Calculated properties

We ran PBEsol on rescaled r²SCAN geometries on Br_{i} migration in copper (Cu) [Fm-3m, cubic] (along the migration path, Br displaces a host Cu atom and occupies its site) (remark: not checked against measurements; the small cell strains the interstitial, raising its energy; the small cell strains the saddle, raising its energy; one hop wasn't confirmed by a DFT saddle, so a barrier may be higher) and found that its migration barrier for diffusion in three dimensions (without zero-point energy) is 0.38 eV and its migration barrier for diffusion in three dimensions (with zero-point energy from r2SCAN) is 0.35 eV.
When the reaction Mo(CH2CHCH2)Cp(CO)2* → Mo(CH2CHCH2)(CO)2* + (Cp)* on Mo(321) precovered with 1.8 CH2CHCH2 per nm² (1.67 nm² cell) is calculated with rev-vdW-DF2 (remark: this method missed its lab check on clean surfaces' barriers; the layer rearranges into a higher form than its reference, and a lower one may exist; the search may have missed a lower arrangement of the layer), the energy of the transition state relative to the gas-phase reactant is -4.57 eV and the energy of the transition state less that on the clean surface, both relative to the gas is 0.58 eV.
We ran DD-PBE0 on HSE06 geometries on substitutional Ta on the Al site (Ta_{Al}) in alpha-aluminum(III) oxide [R-3c, rhombohedral] (charge -3, spin 1/2, about C1 symmetry, nucleus: Al with 6 O at 1.86 to 2.07 Å, 3.59 Å from the atom with the most spin) (remark: this charge is never the stable one) and found that its quadrupole coupling eQVzz/h of ²⁷Al is 4.62 MHz and its net spin on the atom (in its Voronoi cell) is 0.002 electrons.
We ran PBE0-D3(BJ)/SMD//B3LYP-D4 on the aqueous cleavage of the Ta-O bond of TaO(OH)2-OTaO(OH)2 (a cluster model of Ta2O5) by water (3 further explicit waters, in pure water, hydrolysis) (remark: this method missed its lab check; includes the metal's uptake of water; the metal may hold too few waters; forms with a further bridge, which can be much lower, were left out) and found that its Gibbs energy of the reactant complex relative to the separated reactants (25 °C) is -68.5 kJ/mol and its Gibbs energy of the transition state relative to the separated reactants (Ta-O breaks and H transfer, 25 °C) is -16.5 kJ/mol.
We ran PBEsol on HSE06 geometries on substitutional Hg on the Ti site (Hg_{Ti}) in antiferrodistortive strontium titanium trioxide (charge -1, spin 1/2, about C1 symmetry, nucleus: Hg with 6 O at 2.09 to 2.26 Å, part of the defect and with the most spin) (remark: this charge is never the stable one; some of the distortion may be the host's own) and found that its net spin on the atom (in its Voronoi cell) is 0.243 electrons.
We ran LAK on r²SCAN geometries on an O atom (neighbours Zn at 1.94 Å (which has 4 O), Zn at 1.95 Å (4 O), Zn at 1.97 Å (4 O), Zn at 2.09 Å (4 O); 2.63 Å from the defect) at interstitial H (charge -1; as H on metal; nearest metals Zn at 1.8 Å, Zn at 1.8 Å, Zn at 2.6 Å, Zn at 2.8 Å and Zn at 2.8 Å) in amorphous Ga-Zn oxide (Ga:Zn = 1:5) (remark: such values missed their lab check; a learned potential made the glass; usually not the lowest form at this charge) and found that its quadrupole coupling C_Q of ¹⁷O is 2.86 MHz and its field-gradient asymmetry η is 0.46.
When Al(CH3CH(CH2)CH3)Cl* → Al(CH3CH(CH2)CH3)* + Cl* on Al-terminated NiAl(100) is calculated with r²SCAN+rVV10//rev-vdW-DF2 (remark: the same calculation in rev-vdW-DF2 missed its lab check), the activation barrier from the adsorbed reactant is 0.16 eV.
We ran r²SCAN on r²SCAN+rVV10 geometries on intact adsorbed TaCl5 on clean Ge(100)-p(2×2) with buckled dimers (adsorbed at a surface density of 0.78 × 10¹⁴ per cm²) and found that its shift of the vacuum level by the adsorbate (relative to the adsorbate-free surface) is 0.31 eV.
We ran RPBE//rev-vdW-DF2 on the reaction SiH3CH3* → CH3* + SiH3* on Co/Si-terminated CoSi(100) precovered with 3.4 CO per nm² (1.17 nm² cell) and found that its activation barrier from the adsorbed reactant is 1.20 eV, its reverse activation barrier from the separately adsorbed products is 1.16 eV and its energy of the transition state relative to the gas-phase reactant is 0.59 eV.
We ran rev-vdW-DF2 on adsorbed TiF4 on the silicon-terminated (111) surface of C54-phase TiSi2 already bearing 17.6 hydrogen adatoms per square nanometer (1.36 nm² of surface per periodic cell) (remark: the surface itself rearranges; the layer has a lower arrangement that the search missed; the search may have missed a lower arrangement of the layer; may include a further rebuilding of the surface) and found that its net Bader charge on the adsorbate is -0.05 e, its work function change on adsorption is 0.06 eV and its highest harmonic wavenumber of the adsorbate is 768 cm-1.
When the reaction Al(N(CH3)2)(acac)* → Al(acac)* + N(CH3)2* on Al-terminated Ni2Al3(10-11) (acac: acetylacetonate) is calculated with harmonic transition-state theory on RPBE//rev-vdW-DF2, the log10 of the forward rate constant in s⁻¹ (200 °C) is 5.5, the log10 of the forward rate constant in s⁻¹ (300 °C) is 6.9, the log10 of the forward rate constant in s⁻¹ (400 °C) is 7.9 and the log10 of the backward rate constant in s⁻¹ (300 °C, per site at unit coverages) is 6.2.
When an O vacancy with added H and OH near the interface of HfO2/SiO2 on Si(001) (d = 0.1 Å from interface 1 (upper Si(001)/a-SiO2 interface) into amorphous SiO2) is calculated with TASK (remark: one site in one model; shallow levels aren't counted; a lower structure may be missing), the stable charge across the gap of Si is 0.00 e.
We ran rev-vdW-DF2//r²SCAN+rVV10 on a neutral Si atom on P's site in bare GaP(110) surface (cell cross-section 1.25 nm² parallel to the surface) (remark: r2SCAN+rVV10 missed its lab check) and found that its segregation energy from the sixth atomic layer to the top atomic layer (negative if favourable) is -0.17 eV, its segregation energy from the sixth atomic layer to the second atomic layer (negative if favourable) is -0.10 eV, its segregation energy from the sixth atomic layer to the third atomic layer (negative if favourable) is -0.03 eV and its segregation energy from the sixth atomic layer to the fourth atomic layer (negative if favourable) is -0.04 eV.
We ran rev-vdW-DF2 on solid Al3(C5Me5)3H6 (molecular crystal, C₂ᵥ⁹ (Pna2₁), Z = 4) and found that its density is 1.109 g/cm³, its shortest lattice constant is 10.227 Å, its middle lattice constant is 15.069 Å and its longest lattice constant is 19.150 Å.
When Ir(acac)3* ⟶ Ir(CH3C(O)CC(CH3)O)(acac)2* + H* over Ir(111) at a precoverage of 3.1 C2H5 nm⁻² (1.61 nm² cell, acac: acetylacetonate) is calculated with rev-vdW-DF2 (remark: this method missed its lab check on clean surfaces' barriers; the barrier may be too high, as the path starts above the reactants' lowest state), the activation barrier from the adsorbed reactant is 0.71 eV and the energy of the transition state less that on the clean surface, both relative to the gas is 1.12 eV.
We ran r²SCAN ΔSCF on substitutional Re on the W site next to a H interstitial defect (Re_{W}–H_{i}) in 2H-tungsten(IV) selenide (2H polytype, at the measured lattice, charge 0, atom: Re with 6 Se at 2.44 to 2.58 Å and 2 W at 2.97 to 2.99 Å, part of the defect) (remark: such values missed their lab check, which had only other elements; the frozen core may make Re's shifts too large) and found that its core-level Re 4f binding-energy shift (relative to Re on W's site at charge +1) is -1.25 eV, its initial-state part of the Re 4f shift (relative to Re on W's site at charge +1) is -1.32 eV and its final-state (screening) part of the Re 4f shift (relative to Re on W's site at charge +1) is 0.07 eV.